First-principles data

crystal  space group  measured  method  formation enthalpy [eV/atom]
Na$_{2}$CdO$_{2}$  C2  -  r2SCAN  -1.31
EuFe2Ge2  I4/mmm  -  r2SCAN  -0.33
KCl  F$\bar{4}$3m  KCl (sylvite, Fm-3m): formation enthalpy = -435.9 kJ/mol (298 K)  PBE  -1.90
CaHf$_{3}$Se$_{6}$Cl$_{2}$  R$\bar{3}$m  -  r2SCAN+rVV10  -1.83
Se18Br2  C2  -  r2SCAN+rVV10  -0.01
Ra$_{2}$SrMoO$_{6}$  P2$_{1}$  -  r2SCAN  -2.69
LaMgPTe  P6$_{3}$mc  -  r2SCAN  -1.35
BaCuN  I4/mmm  -  r2SCAN  -0.47
Gd$_{2}$Co$_{3}$Ga  R$\bar{3}$m  -  r2SCAN  -0.23
U2ReH6  Fm-3m  -  PBE  -0.11
AgCrS$_{2}$  R$\bar{3}$m  -  r2SCAN  -0.74
FeCrF$_{6}$  Fm$\bar{3}$m  -  r2SCAN+U  -2.81
InRh2I7  Fdd2  -  r2SCAN+rVV10  -0.32
SrPd2Pb2  I4/mmm  -  r2SCAN  -0.52
TaNi$_{2}$Si$_{2}$  I4/mmm  -  r2SCAN+rVV10  -0.53
Ga$_{2}$Te$_{3}$  Cc  Ga2Te3 (F-43m): formation enthalpy = -199 kJ/mol (298 K, calorimetry)  r2SCAN+D4  -0.39
Li$_{2}$NiRhB  Cm  -  r2SCAN  -0.27
Os$_{2}$WMo$_{2}$Cl$_{15}$  R32  -  r2SCAN+U+rVV10  -0.91
K2PdP2  Cmcm  -  HSEsol  -0.62
SbSI  I-4  SbSI (phase not stated): formation enthalpy = -25.4 kcal/mol (vapour pressure measurement)  r2SCAN  -0.33
TiV(BO$_{3}$)$_{2}$  R$\bar{3}$  -  r2SCAN+U  -2.80
LiAgCrO4  I-4  -  PBE  -1.57
BaMg2Au2  I4/mmm  -  PBE  -0.63
La$_{4}$O$_{4}$S$_{3}$  Amm2  -  vdW-DF-cx  -3.00